rev-vdW-DF2//r2SCAN+rVV10 run on bare W(110), reaction [C4H9S]* + Mo(C6H6)2 → [C4H9S]Mo(C6H6)* + C6H6 at a full inhibitor layer of butanethiol (bound by BuSH → C4H9S* + ½ H2; 6.1 per nm²), 1.48 nm² cell (remark: not checked against measurements; a structure isn't fully relaxed; from a constrained structure, not a true saddle) finished: transition-state level, with the zero of energy at the separated reactants = 9.06 eV
HSE06-D3(BJ)//r2SCAN+rVV10 run on a-HfO₂ slab with 6.7 surface OH per nm², reaction O-[C6H12BO2]* + HfCl4 → O-HfCl3* + [C6H12BO2]Cl at a full inhibitor layer of pinacolborane (bound by HBpin + H* → BC6H12O2* + H2; 3.3 per nm²), slab cell with a surface area of 1.19 nm² (remark: not checked against measurements; a surface atom is drawn up, over an unknown barrier; an unconfirmed saddle; includes a rearrangement of the surface; one patch of a glass that a learned potential made; other bonds change too; the top may be a constrained point on the way into the layer) finished: transition-state level, with the zero of energy at the separated reactants = 1.08 eV, reaction barrier from the adsorbed state = 1.59 eV
optB88-vdW//r2SCAN+rVV10 run on bare Cu(111), reaction HfCp(OMe)3 → Hf(C5H5)(OMe)2* + OMe* (HfCp(OMe)3 = (cyclopentadienyl)trimethoxohafnium) at a full inhibitor layer of aniline (bound by aniline → C6H6N* + ½ H2; 5.4 per nm²), 1.48 nm² cell (remark: not checked against measurements; a structure isn't fully relaxed; a surface atom is drawn up, over an unknown barrier; from a constrained structure, not a true saddle) finished: transition-state level, with the zero of energy at the separated reactants = 2.33 eV, reaction barrier from the adsorbed state = 3.02 eV, inhibitor-induced shift in transition-state energy (inhibited minus uninhibited surface, each at its best site) = 2.69 eV
r2SCAN+rVV10 run on bare Ru(0001), reaction Ru(EtCp)2 → C14H17Ru* + H* (by C-H scission; Ru(EtCp)2 = bis(ethylcyclopentadienyl)ruthenium) at a full inhibitor layer of 1-hexene (bound by BuCHCH2 → C6H11* + ½ H2; 4.4 per nm²), 1.57 nm² cell (remark: not checked against measurements) finished: transition-state level, with the zero of energy at the separated reactants = 1.27 eV, reaction barrier from the adsorbed state = 2.06 eV, inhibitor-induced shift in transition-state energy (inhibited minus uninhibited surface, each at its best site) = 3.56 eV, E(adsorbed products) − E(separated reactants) = 0.50 eV
r2SCAN+rVV10 run on clean TiN(100) surface, reaction Mo(CO)6 → Mo(CO)5* + CO* at a full inhibitor layer of methanethiol (bound by MeSH → CH3S* + ½ H2; 6.2 per nm²), less one molecule per cell,, slab cell with a surface area of 1.78 nm² (remark: not checked against measurements) finished: transition-state level, with the zero of energy at the separated reactants = 1.05 eV, reaction barrier from the adsorbed state = 1.43 eV, inhibitor-induced shift in transition-state energy (inhibited minus uninhibited surface, each at its best site) = 2.13 eV, E(adsorbed products) − E(separated reactants) = 0.19 eV
rev-vdW-DF2//r2SCAN+rVV10 run on a-SiO₂ slab with 4.1 surface OH per nm², reaction OH* + Si(OH)(OtBu)3 → C12H27O4Si* + H2O (Si(OH)(OtBu)3 = tris(tert-butoxy)(hydroxy)silane) at a full inhibitor layer of (dimethylamino)trimethylsilane (bound by SiMe3(NMe2) + H* → SiC3H9* + C2H7N; 2.8 per nm²), slab cell with a surface area of 1.45 nm² (remark: not checked against measurements; one patch of a glass that a learned potential made; the slab has a lower form) finished: transition-state level, with the zero of energy at the separated reactants = 2.33 eV, reaction barrier from the adsorbed state = 3.00 eV, inhibitor-induced shift in transition-state energy (inhibited minus uninhibited surface, each at its best site) = 2.28 eV, ΔE, separated reactants → separated products = 2.20 eV